First-principles data

Mg2IrAl3 in R-3m, no. 166 / r2SCAN / mean Bader basin volume (Mg): 6.2 Å³ / mean Bader basin volume (Ir): 45.1 Å³ / mean Bader basin volume (Al): 14.0 Å³
AuSnAs2 in C2/m, no. 12 / r2SCAN / mean Bader basin volume (Au): 23.9 Å³ / mean Bader basin volume (Sn): 22.1 Å³ / mean Bader basin volume (As): 22.1 Å³
Co2PdBr6 in C2/c, no. 15 / r2SCAN+U+rVV10 / mean Bader basin volume (Co): 14.1 Å³ / mean Bader basin volume (Pd): 18.3 Å³ / mean Bader basin volume (Br): 32.9 Å³
Cs3Sn2I9 in P-3m1, no. 164 / r2SCAN+rVV10 / mean Bader basin volume (Cs): 41.8 Å³ / mean Bader basin volume (Sn): 20.4 Å³ / mean Bader basin volume (I): 49.8 Å³
Fr2Pt3S4 in Fmmm, no. 69 / r2SCAN+rVV10 / mean Bader basin volume (Fr): 39.2 Å³ / mean Bader basin volume (Pt): 21.0 Å³ / mean Bader basin volume (S): 25.6 Å³
Y2Cr2Ge2C in C2/m, no. 12 / r2SCAN / mean Bader basin volume (Y): 15.3 Å³ / mean Bader basin volume (Cr): 13.0 Å³ / mean Bader basin volume (Ge): 24.5 Å³ / mean Bader basin volume (C): 15.9 Å³
CaPtSi2 in Cmcm / r2SCAN / mean Bader basin volume (Ca): 12.7 Å³ / mean Bader basin volume (Pt): 25.4 Å³ / mean Bader basin volume (Si): 17.2 Å³
TlFe2SnO6 in P1, no. 1 / r2SCAN+U / mean Bader basin volume (Tl): 15.7 Å³ / mean Bader basin volume (Fe): 8.7 Å³ / mean Bader basin volume (Sn): 10.5 Å³ / mean Bader basin volume (O): 12.4 Å³
RbLi2VS4 in Ama2 / r2SCAN+rVV10 / mean Bader basin volume (Rb): 29.8 Å³ / mean Bader basin volume (Li): 3.6 Å³ / mean Bader basin volume (V): 9.6 Å³ / mean Bader basin volume (S): 37.5 Å³
BaCoP2O7 in P21/c, no. 14 / r2SCAN+U / mean Bader basin volume (Ba): 23.5 Å³ / mean Bader basin volume (Co): 10.8 Å³ / mean Bader basin volume (P): 2.8 Å³ / mean Bader basin volume (O): 15.5 Å³
Mg6Ag5Al in Immm, no. 71 / r2SCAN / mean Bader basin volume (Mg): 6.3 Å³ / mean Bader basin volume (Ag): 30.2 Å³ / mean Bader basin volume (Al): 29.3 Å³
La3Rh3Bi4 in I-43d, no. 220 / r2SCAN+rVV10 / mean Bader basin volume (La): 22.3 Å³ / mean Bader basin volume (Rh): 22.4 Å³ / mean Bader basin volume (Bi): 30.4 Å³
SmPt3B in P4mm, no. 99 / r2SCAN / mean Bader basin volume (Sm): 15.8 Å³ / mean Bader basin volume (Pt): 19.4 Å³ / mean Bader basin volume (B): 6.7 Å³
Ba2PdAsH in P21/m, no. 11 / r2SCAN+rVV10 / mean Bader basin volume (Ba): 29.2 Å³ / mean Bader basin volume (Pd): 23.8 Å³ / mean Bader basin volume (As): 36.0 Å³ / mean Bader basin volume (H): 11.6 Å³
BaSn3Te4 in Cmmm / r2SCAN+rVV10 / mean Bader basin volume (Ba): 27.9 Å³ / mean Bader basin volume (Sn): 27.1 Å³ / mean Bader basin volume (Te): 42.3 Å³
CsNaMnCl6 in P312 / r2SCAN+U+rVV10 / mean Bader basin volume (Cs): 38.8 Å³ / mean Bader basin volume (Na): 8.9 Å³ / mean Bader basin volume (Mn): 8.4 Å³ / mean Bader basin volume (Cl): 32.6 Å³
YCu8In3 in R3m, no. 160 / r2SCAN / mean Bader basin volume (Y): 14.3 Å³ / mean Bader basin volume (Cu): 13.8 Å³ / mean Bader basin volume (In): 18.8 Å³
TiVFe in Cmcm, no. 63 / r2SCAN / mean Bader basin volume (Ti): 10.6 Å³ / mean Bader basin volume (V): 13.5 Å³ / mean Bader basin volume (Fe): 16.0 Å³
Ni5S4 in I-42m, no. 121 / r2SCAN / mean Bader basin volume (Ni): 11.2 Å³ / mean Bader basin volume (S): 18.5 Å³
ordered ZnSe0.5S0.5 in P3m1, no. 156 / r2SCAN / mean Bader basin volume (Zn): 13.8 Å³ / mean Bader basin volume (Se): 29.7 Å³ / mean Bader basin volume (S): 27.2 Å³
LaPd4In8 in I4/mmm, no. 139 / r2SCAN / mean Bader basin volume (La): 23.7 Å³ / mean Bader basin volume (Pd): 19.8 Å³ / mean Bader basin volume (In): 20.8 Å³
Na3PdH4 in Pmn21 / r2SCAN / mean Bader basin volume (Na): 10.1 Å³ / mean Bader basin volume (Pd): 30.2 Å³ / mean Bader basin volume (H): 11.0 Å³
InTaTeO5(TeO3) in Pca21 / r2SCAN / mean Bader basin volume (In): 11.7 Å³ / mean Bader basin volume (Ta): 9.1 Å³ / mean Bader basin volume (Te): 16.4 Å³ / mean Bader basin volume (O): 13.3 Å³
Cs2In7Bi in P-4m2, no. 115 / r2SCAN / mean Bader basin volume (Cs): 36.8 Å³ / mean Bader basin volume (In): 32.3 Å³ / mean Bader basin volume (Bi): 38.6 Å³